PET-OMAD-S (machine-learned potential) gives CsKPdGe2 (P-6m2) (+2% biaxial strain in the (10-10) plane) a lowest optical phonon at the zone centre (negative if imaginary) of 15.78 cm⁻¹.